First-principles data

Task: estimate the harmonic transition-state theory on rev-vdW-DF2 result for NH$_{3}$* + F* → NH$_{2}$* + HF* on Mo(110) predosed to 7.1 F per nm² (1.12 nm² cell) (remark: this method missed its lab check on clean surfaces' barriers; the layer rearranges into a higher form than its reference, and a lower one may exist; an adsorbed state may be short-lived).
Answer: 300 °C reverse rate constant per site at unit coverages, log10(k/s⁻¹) 12.3

Task: estimate the harmonic transition-state theory on RPBE//rev-vdW-DF2 result for the reaction Ru(C6H6)(chd)* → Ru(cyclo[CCHCHCHCHCH])(chd)* + H* on Ru(0001) precovered with 1.3 C6H6 per nm² (1.59 nm² cell, chd: 1,3-cyclohexadiene) (remark: the barrier may be too high, as the path starts above the reactants' lowest state).
Answer: 300 °C reverse rate constant per site at unit coverages, log10(k/s⁻¹) -3.7